DFT results

wurtzite GaN, Mn substitutional on Ga complexed with a Ca substitutional on Ga, charge +1, spin 1, about Cs symmetry, nucleus: Ca with 4 N at 2.21 to 2.29 Å, part of the defect, 3.18 Å from the atom with the most spin; r2SCAN on HSE06 geometries (remark: the isotropic part lacks core polarization); a_iso for calcium-43 -1.64 MHz; anisotropic ⁴³Ca hyperfine constant b (A∥ = a + 2b) -0.16 MHz
wurtzite AlN in P63mc, No. 186, Ca substitutional on Al, charge 0, spin 1/2, about Cs symmetry, nucleus: Ca with 5 N at 2.18 to 2.91 Å, part of the defect, 2.22 Å from the atom with the most spin; PBEsol on HSE06 geometries (remark: the isotropic part lacks core polarization); a_iso for calcium-43 6.82 MHz; anisotropic ⁴³Ca hyperfine constant b (A∥ = a + 2b) -8.49 MHz